Computed values

Zr2Hf2AsN4Br2 [R-3m] / r2SCAN+D4 / net magnetic moment μ 0.00 μB/atom
ScHf3 [P63/mmc] / DFT (r2SCAN) / degree of current spin polarization (negative when minority-spin dominated) 0.00 % / lowest Drude plasma frequency in any crystal direction 3.08 eV / maximum plasma frequency over all directions 3.31 eV / product of bulk resistivity and electron mean free path 19.3 10⁻¹⁶ Ω m² / resistivity–mean free path product along the most favorable axis 16.5 10⁻¹⁶ Ω m² / ρλ figure of merit along the least favorable axis 21.1 10⁻¹⁶ Ω m²
LaGeAsO6 [P312] / DFT (r2SCAN) / ΔHf -2.30 eV atom⁻¹
Ti6Si2B [P-62m] / DFT (r2SCAN) / ΔHf -0.69 eV atom⁻¹